Simulation summary

monoclinic CdMnTe2 in Cm, (001) plane strained biaxially by +1% / PBEsol (remark: doubtful) / hole conductivity effective mass (directional harmonic mean): 0.374 mₑ
monoclinic Ca4Mg2As2BiSb in Cm / PBEsol+D3 / hole conductivity effective mass (directional harmonic mean): 0.373 mₑ
monoclinic Na2ZnSnSSe3 in Cm / MS0 (remark: doubtful) / hole conductivity effective mass (directional harmonic mean): 0.945 mₑ
orthorhombic Li6TaBiO8 in Fmm2, uniaxial strain ε = -3% along [010] / HSE06 (remark: doubtful) / hole conductivity effective mass (directional harmonic mean): 2.762 mₑ
Ba3Ti2O7 in Imm2, -3% biaxial strain in the (010) plane, other dimensions held / LDA+U (remark: doubtful) / hole conductivity effective mass (directional harmonic mean): 1.193 mₑ
triclinic C16H11BrO in P1 / rVV10 / hole conductivity effective mass (directional harmonic mean): 2.473 mₑ
orthorhombic C2F3N in Cmc2_1, under 3 GPa pressure / LDA (remark: doubtful) / hole conductivity effective mass (directional harmonic mean): 4.478 mₑ
corundum-type indium oxide, uniaxial strain ε = -4.5% along [1-100] / HSE06 (remark: doubtful) / hole conductivity effective mass (directional harmonic mean): 1.327 mₑ